First-principles data

MnFeCo2P2 in Pmc21, no. 26 | DFT (r2SCAN) | magnetic moment 0.9 μB/atom
Ti3NbV8 in R3m, no. 160 | DFT (r2SCAN) | magnetic moment 0.3 μB/atom
RbAc2IrO6(O2) in P2/m, no. 10 | DFT (r2SCAN) | magnetic moment 0.0 μB/atom
Fe13O14 in R-3, no. 148 | r2SCAN+U | magnetic moment 0.1 μB/atom
CsAgYCl6 in C2 | r2SCAN+rVV10 | magnetic moment 0.0 μB/atom
Zr2Co5GaB2 in P4/mbm | DFT (r2SCAN) | magnetic moment 0.0 μB/atom
V2Ni6Ru in C2/m | DFT (r2SCAN) | magnetic moment 0.2 μB/atom
Sc3RhSi3 in Pnma, no. 62 | DFT (r2SCAN) | magnetic moment 0.0 μB/atom
CsGdS2 in R-3m, no. 166 | r2SCAN+rVV10 | magnetic moment 0.0 μB/atom
CuMnIn4Se8 in R3m, no. 160 | r2SCAN+rVV10 | magnetic moment 0.3 μB/atom
Na3Ag3CuF8 in C2/m, no. 12 | DFT (r2SCAN) | magnetic moment 0.1 μB/atom
La3AuC in C2/m | DFT (r2SCAN) | magnetic moment 0.0 μB/atom
NbMnNi6 in P4/mmm, no. 123 | DFT (r2SCAN) | magnetic moment 0.6 μB/atom
Mg2NiBr6 in C2/m, no. 12 | r2SCAN+U+rVV10 | magnetic moment 0.0 μB/atom
PuI2Br6 in C2/c | r2SCAN+rVV10 | magnetic moment 0.4 μB/atom
NaAgInCl6 in P312, no. 149 | r2SCAN+rVV10 | magnetic moment 0.1 μB/atom